When tetragonal CaCu$_{2}$SiS$_{4}$ [#121] is calculated with r2SCAN+rVV10, the shear modulus is 16 GPa and the modulus of elasticity in tension is 45 GPa.